Calculated properties

| crystal | case | method | remark | result |
|---|---|---|---|---|
| non-crystalline Ga-Zn oxide of metal composition Ga:Zn = 1:1 | Zn atom (neighbours O at 1.89, 1.94, 1.97 and 2.09 Å; nearest metal Zn at 2.90 Å; 3.49 Å from the defect) at an O vacancy (charge +2; the missing O was bonded to 1 Ga and 3 Zn; nearest metals Ga at 2.1 Å, Zn at 2.7 Å, Zn at 2.8 Å, Zn at 2.9 Å and Ga at 3.2 Å) | LAK on r2SCAN geometries | such values missed their lab check; a learned potential made the glass; includes a lasting rearrangement of the glass | ⁶⁷Zn quadrupole coupling constant (C_Q) 16.6 MHz; electric field gradient asymmetry parameter 0.16 |
| non-crystalline In-Zn oxide of metal composition In:Zn = 1:2 | Zn atom (bonded to 4 O; 2.62 Å from the defect) at interstitial H (charge -1; as a hydroxyl; nearest metals Zn at 2.5 Å, Zn at 2.6 Å, Zn at 2.6 Å, In at 2.7 Å and In at 2.7 Å) | LAK on r2SCAN geometries | such values missed their lab check; a learned potential made the glass; it may ionize in a larger cell; metals trap two of the electrons, and in HSE06 such forms are almost never as stable as charge +1; includes a lasting rearrangement of the glass | ⁶⁷Zn quadrupole coupling constant (C_Q) 19.1 MHz |